Calculated properties

pristine Cu(111), Cl atom (bonded to Al; Cl-Al 2.08 Å) of intact adsorbed Al2Cl6, coverage 1.14 per nm² / r²SCAN on r²SCAN+rVV10 geometries (remark: partly dissociated, with a bond stretched by over 18%; at best metastable, as a reacted form is lower; the hole is probably overscreened in this small cell; a charge-transfer final state, so the main line may lie higher) / Bader atomic charge q(Cl) in the core-hole final state, hole charge counted -0.02 e / ΔN_Bader of the adsorbate (core-hole state minus ground state, overestimates charge transfer) 0.60
α-cristobalite SiO2(101) surface with 4.9 single silanol groups per nm², Cl atom (in Cl3HMoO2; bonded to Mo; accepting 2 H bonds from O; one of 2 alike) of the adsorbed product of the step O-MoCl4* + H2O2 → O-MoCl3(OOH)* + HCl (earlier: MoCl5 binds at O-H and loses Cl as HCl), coverage 0.61 per nm² / r²SCAN on r²SCAN+rVV10 geometries (remark: the product may have lower forms) / net Bader charge of the chlorine atom in the ground state -0.59 e / Bader atomic charge q(Cl) in the core-hole final state, hole charge counted 0.06 e / ΔN_Bader of the adsorbate (core-hole state minus ground state, overestimates charge transfer) 0.17 / max–min spread in initial-state Cl 2p3/2 chemical shifts among like atoms 0.06 eV
(0001) face of wurtzite-structure ZnO after hydroxylation, carrying 5.6 OH bridges per nm², Cl atom (in ClHOSn; bonded to Sn) of the adsorbed product of the step O-SnCl3* + H2O → O-SnCl2(OH)* + HCl (earlier: SnCl4 binds at O-H and loses Cl as HCl), coverage 0.92 per nm² / r²SCAN on r²SCAN+rVV10 geometries (remark: the slab has an unscreened polarization field; the product may have lower forms) / net Bader charge of the chlorine atom in the ground state -0.56 e
bare monoclinic HfO2(-111), Cl atom (in Cl3Zr; bonded to Zr, and to Hf of the surface; one of 2 alike) of the adsorbed product of the step ZrCl4 → ZrCl3* + Cl*, coverage 0.76 per nm² / r²SCAN on r²SCAN+rVV10 geometries (remark: the product may have lower forms) / net Bader charge of the chlorine atom in the ground state -0.66 e / Bader atomic charge q(Cl) in the core-hole final state, hole charge counted 0.03 e / ΔN_Bader of the adsorbate (core-hole state minus ground state, overestimates charge transfer) 0.21
Fe [Im-3m], Cl migration by the interstitial mechanism, ferromagnetic, at the highest saddle for diffusion in three dimensions, Cl next to 6 Fe / RPBE / q_Bader(Cl) -0.81 e / chlorine atomic volume V from Bader partitioning 12.5 Å^3 / magnetic moment on the Cl atom 0.01 μB / total magnetic moment difference M_defect − M_perfect -1.1 μB
pristine Mo(110), Cl atom (bonded to W) of intact adsorbed WOCl4, coverage 0.89 per nm² / r²SCAN on r²SCAN+rVV10 geometries (remark: partly dissociated, with a bond stretched by over 18%; at best metastable, as a reacted form is lower; a charge-transfer final state, so the main line may lie higher) / Bader atomic charge q(Cl) in the core-hole final state, hole charge counted 0.01 e / ΔN_Bader of the adsorbate (core-hole state minus ground state, overestimates charge transfer) 0.85
AlN(0001), with three F for every four top Al atoms, Cl atom (bonded to Ti; one of 2 alike) of intact adsorbed TiCl4, coverage 1.00 per nm² / r²SCAN on r²SCAN+rVV10 geometries (remark: the slab has an unscreened polarization field; a bond of the surface opens) / net Bader charge of the chlorine atom in the ground state -0.40 e / Bader atomic charge q(Cl) in the core-hole final state, hole charge counted 0.15 e / ΔN_Bader of the adsorbate (core-hole state minus ground state, overestimates charge transfer) 0.19
non-crystalline Ta2O5 carrying 4.7 OH per nm² of surface, Cl atom (bonded to Ta of the surface; accepting an H bond from O) of reacted HCl (split into Cl (on Ta) and H (on O)), coverage 0.79 per nm² / r²SCAN on r²SCAN+rVV10 geometries (remark: one small patch, and a learned potential made the glass; the surface is metastable, as it has a lower form; other products may be lower) / net Bader charge of the chlorine atom in the ground state -0.69 e / Bader atomic charge q(Cl) in the core-hole final state, hole charge counted 0.05 e / ΔN_Bader of the adsorbate (core-hole state minus ground state, overestimates charge transfer) 0.26
niobium nitride (NbN) [P-6m2, #187], Cl interstitial migration, at rest Cl takes a site of N and pushes that atom out, at the highest saddle for diffusion in three dimensions, Cl next to 1 N and 1 Nb, host N displaced off the lattice sites / r2SCAN / q_Bader(Cl) -0.50 e / chlorine atomic volume V from Bader partitioning 11.2 Å^3
silicon (100) surface (2×1) whose dimers each carry one hydrogen atom and one NH2 group, with all the groups on the same side of the row, Cl atom (bonded to Si; Cl-Si 2.13 Å) of intact adsorbed SiCl4, coverage 0.85 per nm² / r²SCAN on r²SCAN+rVV10 geometries / net Bader charge of the chlorine atom in the ground state -0.74 e / Bader atomic charge q(Cl) in the core-hole final state, hole charge counted 0.02 e / ΔN_Bader of the adsorbate (core-hole state minus ground state, overestimates charge transfer) 0.12
bare In0.5Ga0.5As(110) surface, Cl atom (bonded to Cl, and to Ga of the surface) of intact adsorbed Cl2, coverage 0.69 per nm² / r²SCAN on r²SCAN+rVV10 geometries (remark: the alloy is an ordered stand-in; at best metastable, as a reacted form is lower; less sure, as electrons probably drifted into a level that the hole pulls down) / Bader atomic charge q(Cl) in the core-hole final state, hole charge counted 0.09 e / ΔN_Bader of the adsorbate (core-hole state minus ground state, overestimates charge transfer) 0.65
NiSi(010) (clean surface, Pnma indexing, b = shortest axis), Cl atom (bonded to Al, and to Ni of the surface) of intact adsorbed AlMeCl2, coverage 0.89 per nm² / r²SCAN on r²SCAN+rVV10 geometries (remark: the thin slab distorts; the surface is metastable, as it has a lower form; at best metastable, as a reacted form is lower) / net Bader charge of the chlorine atom in the ground state -0.76 e / Bader atomic charge q(Cl) in the core-hole final state, hole charge counted -0.10 e / ΔN_Bader of the adsorbate (core-hole state minus ground state, overestimates charge transfer) 0.45
TiO2(101) (anatase, clean surface), Cl atom (bonded to Ti of the surface) of reacted SiHCl3 (split into Cl2HSi (on O and Ti) and Cl (on Ti)), coverage 0.86 per nm² / r²SCAN on r²SCAN+rVV10 geometries (remark: other products may be lower) / net Bader charge of the chlorine atom in the ground state -0.57 e / Bader atomic charge q(Cl) in the core-hole final state, hole charge counted 0.07 e / ΔN_Bader of the adsorbate (core-hole state minus ground state, overestimates charge transfer) 0.32
bare (010) face of beta-Ga2O3, Cl atom (in Cl3Ti; bonded to Ti, and to Ga of the surface; one of 2 alike) of the adsorbed product of the step TiCl4 → TiCl3* + Cl*, coverage 0.73 per nm² / r²SCAN on r²SCAN+rVV10 geometries (remark: the surface is metastable, as it has a lower form; the product may have lower forms) / net Bader charge of the chlorine atom in the ground state -0.59 e / Bader atomic charge q(Cl) in the core-hole final state, hole charge counted 0.07 e / ΔN_Bader of the adsorbate (core-hole state minus ground state, overestimates charge transfer) 0.28
pristine Pt(111), Cl atom (in Cl3Si; bonded to Si; one of 3 alike) of the adsorbed product of the step SiCl4 → SiCl3* + Cl*, coverage 0.94 per nm² / r²SCAN on r²SCAN+rVV10 geometries (remark: the program warned about the relaxation's electronic state; the product may have lower forms) / net Bader charge of the chlorine atom in the ground state -0.72 e / Bader atomic charge q(Cl) in the core-hole final state, hole charge counted -0.03 e / ΔN_Bader of the adsorbate (core-hole state minus ground state, overestimates charge transfer) 0.59 / max–min spread in initial-state Cl 2p3/2 chemical shifts among like atoms 0.10 eV
an extra Cl atom in amorphous W4N, in one cell, at the most stable site, with nearby atoms W 2.38, W 2.38, W 2.55, W 2.57, N 2.64, N 2.68, N 2.69, N 2.70 Å away / r2SCAN (remark: a learned potential made the glass) / partial charge on chlorine from Bader analysis -0.68 e / approximate partial atomic volume of chlorine 7.9 Å^3 / Δr_max over all host atoms (found for N) 1.47 angstrom